First-principles data

## Y3Zr3Rh9Si2 (space group P-62m)
DFT (r2SCAN) results
nearest-neighbour Rh–Si distance: 2.41 Å
nearest-neighbour Zr–Rh distance: 2.67 Å
nearest-neighbour Y–Si distance: 2.97 Å

## RaCuScSe3 (space group Cmcm)
r2SCAN+rVV10 results
electric field gradient V_zz at Ra: 12.1 ×10²¹ V/m²
η_Q(Ra): 0.43
electric field gradient V_zz at Cu: -0.48 ×10²¹ V/m²
η_Q(Cu): 0.06
modulus of the copper nuclear quadrupole coupling e²Qq/h: 2.57 MHz
highest nuclear quadrupole resonance frequency of copper: 1.28 MHz